Computed values

crystal; space group; theory; remark; result
CaGe4O9; C2; HSE06; -; "κph(300 K) along a from HSE06 Boltzmann transport calculations 4.10 W/(m K); phononic thermal conductivity κph parallel to the crystallographic b axis at 300 K from the BTE at the HSE06 level 3.14 W/(m K); BTE-predicted c-direction phonon thermal conductivity κph at 300 K in HSE06 7.77 W/(m K); phonon mean free path at 50% cumulative lattice thermal conductivity at 300 K (BTE, HSE06) 22.9 nm; average isotopically pure lattice thermal conductivity at 300 K (BTE, HSE06) 4.79 W/(m K); proportion of heat-carrying phonon scattering due to 4-phonon interactions at 300 K (Peierls-Boltzmann equation, HSE06 hybrid functional) 5.5 %"
K1 Nb3 O8; P21/c; HSE06; -; "electronic contribution to the dielectric constant 4.27; lowest Γ-point optical vibrational wavenumber 41 cm-1; highest Γ-point phonon frequency including LO–TO splitting 946 cm-1"
Fe1 Zn1; P4/mmm; phonons alone in PBEsol, with the spins held in order, at 300 K; -; "electron mean free path due to electron-phonon scattering at 300 K 26.3 nm; phonon-limited electrical resistivity at 300 K 4.87 μΩ-cm"
Ho1 Rh3 Si7; R-3c; r²SCAN, for the best-conducting or the mean polarisation; above a zero of ε1 at 0.31 eV that is too damped to count; lowest plasmon energy (best-conducting or mean polarization) 19.76 eV
In6 O12 W1; R-3; perturbation theory (r²SCAN); -; electronic relative permittivity εel provided to AMSET 4.8
Co2 In4 Sc5; Pbam; r²SCAN, from the optical spectrum; -; Drude plasma frequency 2.69 eV
Ge1 O8 Ti3; P2/m; a fit to the RPA's screening (on r²SCAN's bands); -; screening parameter 1.46 Å⁻¹
tetragonal zircon BiVO4; I41/amd; r2SCAN; -; max. principal κL (300 K, BTE, r2SCAN) 2.48 W/(m K)
Ni3 Si4; R-3m; r2SCAN; -; "majority-minus-minority spin polarisation of the current 0.00 %; ħω_p (minimum over directions) 4.73 eV; largest principal plasma frequency 7.43 eV; ρ0λ 9.6 10⁻¹⁶ Ω m²; best-axis ρλ product 7.8 10⁻¹⁶ Ω m²; worst-axis ρλ product 18.4 10⁻¹⁶ Ω m²"
Mo2 Ru1 Se4; P1; r²SCAN+rVV10; -; enthalpy of formation -0.62 eV/atom
Na1 Se4 Sn3(101) slab; I4/mmm; r²SCAN+rVV10; -; work function 4.33 eV
O1 Zr3(100) slab; Cmmm; r2SCAN; -; work function 3.77 eV